Simulation summary

Formula; Space group; Theory; Result
tetragonal Mn2Ir5GaB2; No. 127; r2SCAN; magnetic moment 0.00 μB per atom
monoclinic Tl2TiBr2Cl4; No. 12; r2SCAN+rVV10; "electrons per atom (filled shells, Cl 3p) 5.4; band centre from the valence band top (filled shells, Cl 3p) -2.04 eV"
Hg3BeTe4; P-43m; r2SCAN+rVV10; "field gradient Vzz (Be) 0.00 ×10²¹ V/m²; field gradient Vzz (Te) -2.07 ×10²¹ V/m²; field gradient's asymmetry (Te) 0.00"
LaBi6O4(PO4)4; P-1; r2SCAN; "gap slope with pressure -5.2 meV/GPa; theoretical gap slope with log volume 0.36 eV; theoretical least direct gap slope with log volume -0.38 eV; hydrostatic bulk modulus 70.0 GPa"